compound & symmetry & functional & result \\
\hline
Zn$_6$Te$_2$S$_3$Se & Pmm2, #25 & Stillinger-Weber (force field) & VRH shear modulus G 31.10 GPa; VRH Young's modulus 83.47 GPa; highest Γ-point phonon frequency of the simulation cell 440.1 cm⁻¹; excess enthalpy over a mechanical mixture of P-4m2 Zn$_6$S$_5$Se and P-4m2 Zn$_6$Te$_5$Se 32.10 meV atom⁻¹ \\
In2Ga2As3Sb & Cm & PET-OMAD-S (machine-learned potential) & VRH shear modulus G 26.07 GPa; VRH Young's modulus 67.19 GPa; VRH Poisson's ratio 0.289; Vickers hardness predicted by an empirical model 3.936 GPa; polycrystalline P-wave velocity 3.977 km/s; shear sound speed (polycrystalline) 2.167 km/s \\